According to HSE06, N substituting for S (N_S) (site 2 of 4) in MnSb2S4 (P-1) (1-in-16 replacement) (remark: not the ground state; doubtful: the cells may differ in a second way, such as a distortion that only some of them made, so their differences needn't come from the stated change) has a calculated widest gap near the Fermi level of 0.692 eV and a calculated gap between filled and empty levels of 0.208 eV. Experimentally, undoped MnSb2S4 (phase not stated) has a band gap of 1.0 eV (600 to 750 K, thermal gap, electrical conductivity).

According to PBEsol, indium monosulfide (Pnnm) has a calculated widest gap near the Fermi level of 0.790 eV and a calculated gap between filled and empty levels of 0.790 eV. Measurements on it find a band gap of 2.07 eV (β, orthorhombic, indirect).

At the GW (G0W0@HSE06) level, a neutral In-on-Ga antisite defect (In_Ga) in ordered In0.5Ga0.5As (P-4m2) (32-atom supercell) shows a calculated widest gap near the Fermi level of 0.833 eV and a calculated gap between filled and empty levels of 0.833 eV. In the lab, In0.5Ga0.5As (alloy) shows a band gap of 0.8 eV (polycrystal, 100 K, direct, n = 5e16 to 2.5e18 cm-3, photoconductivity).

According to HSE06, AlNa3As2 (Ibam) has a calculated widest gap near the Fermi level of 1.602 eV and a calculated gap between filled and empty levels of 1.602 eV.